{"compound": "LiLuAg2P2", "space_group": "P-3m1, No. 164", "system": "using the LiLaAg2P2 cell parameters", "method": "DFT-HSE06", "⟨dNN⟩ [Å]": 2.675, "average nearest-neighbor distance at the 6-coordinate Lu site [Å]": 2.951}
{"compound": "CdZn2S2Se", "space_group": "C222, No. 21", "system": "under biaxial strain of +1.5% in the (001) plane", "method": "PET-MAD-S 1.6 (machine-learned potential)", "volume per atom [A^3/atom]": 20.5}